PbSi₅N₈ in F4̄3m, no. 216 | PBEsol | harmonic mean of the directional hole effective masses 0.985 m_e